(101) face of α-cristobalite SiO2 hydroxylated with 4.9 single Si–OH per square nanometre, one impact of a neutral 25 eV Ar atom, incident along the normal, on a line that passes 0.60 Å from H 0.1 Å above the top and 1.31 Å from O 0.3 Å below the top, slab at 0 K
functional: r2SCAN molecular dynamics
remark: not checked against measurements; one trajectory, not a mean
relaxed depth of the Ar that stays below the host's highest atom, negative above it: 3.3 angstrom
distance from the Ar that stays to the nearest O atom (after relaxing): 2.59 Å
number of ruptured slab bonds left unhealed between the remaining atoms after relaxation: 0.00
bond formation count in the slab between the remaining atoms, after relaxing: 0.00